Compound, Case, Functional, Remark, ⁶⁷Zn quadrupolar coupling constant C_Q [MHz], Asymmetry parameter η of the electric field gradient tensor
non-crystalline InGaZnO4, "Zn atom (neighbours O at 2.09, 2.11, 2.11 and 2.28 Å; H at 1.61 Å; nearest metal Zn at 2.75 Å; 1.61 Å from the defect) at interstitial H (charge -1; as H on metal; nearest metals Zn at 1.6 Å, Zn at 1.8 Å, In at 2.7 Å, In at 2.7 Å and Zn at 3.2 Å)", HSE06 on r2SCAN geometries, such values missed their lab check; a learned potential made the glass; usually not the lowest form at this charge; includes a lasting rearrangement of the glass, -13.1, 0.59